DFT results

formula	symmetry	system	method	result
HfNbN2	P3m1	on the lattice of TaNbN2	PBE	average nearest-neighbor distance 2.019 Å; avg. NN distance at the Hf site (4 neighbors) 2.081 Å
Fe₄C	Pm-3m, no. 221	in the Fe₄N lattice	LDA	average nearest-neighbor distance 1.974 Å; avg. NN distance at the C site (6 neighbors) 1.823 Å
Sc₃Al₂N₅	C2/m, no. 12	+1.5% [100] uniaxial strain, lateral dimensions fixed	PBEsol	average nearest-neighbor distance 2.121 Å; minimum first-shell coordination distance d_min of Al 2.086 Å; longest Al–neighbour distance in the first coordination sphere 2.233 Å
K₂SnGeCl₆	Pm, no. 6	(100) biaxial strain, ε∥ = +1.5%, ε⊥ = 0	r2SCAN	average nearest-neighbor distance 2.592 Å; minimum first-shell coordination distance d_min of Cl 2.325 Å; longest Cl–neighbour distance in the first coordination sphere 2.558 Å
wurtzite AlN	P63mc	+2% uniaxial strain along [11-20], other dimensions held	PBE	average nearest-neighbor distance 1.911 Å; minimum first-shell coordination distance d_min of Al 1.911 Å; longest Al–neighbour distance in the first coordination sphere 1.922 Å
HfZrMo₄N₆	R3, no. 146	(0001) biaxial strain, ε∥ = +1.6%, ε⊥ = 0	PBE	average nearest-neighbor distance 2.226 Å; minimum first-shell coordination distance d_min of Mo 2.213 Å; longest Mo–neighbour distance in the first coordination sphere 2.271 Å
BiSbGa₂Te₆	Pm, no. 6	-2.25% [010] uniaxial strain, lateral dimensions fixed	PBE+D3(BJ)	average nearest-neighbor distance 2.872 Å; minimum first-shell coordination distance d_min of Te 2.765 Å; longest Te–neighbour distance in the first coordination sphere 3.180 Å
Zr₂Nb₃N₅	P-6m2, no. 187	in the Ti₂Nb₃N₅ lattice	LDA	average nearest-neighbor distance 2.152 Å; avg. NN distance at the Zr site (6 neighbors) 2.203 Å